Simulation summary

DFT-r2SCAN predicts that an O atom (neighbours Zn at 1.97 Å (which has 4 O), In at 2.18 Å (6 O), In at 2.21 Å (5 O), In at 2.27 Å (4 O); 2.56 Å from the defect) at an O vacancy holding one H (charge 0; as H on metal; the missing O was bonded to 2 In and 1 Ga; nearest metals In at 2.0 Å, Zn at 2.2 Å, Zn at 2.6 Å, Zn at 2.7 Å and Ga at 2.9 Å) in amorphous InGaZnO4 quenched at 270 K/ps (remark: a learned potential made the glass; it may ionize in a larger cell) has a Ns↑ − Ns↓ in the atom's PAW sphere of 0.015 electrons and a p-projected spin density integrated over the atomic PAW sphere of 0.072 electrons.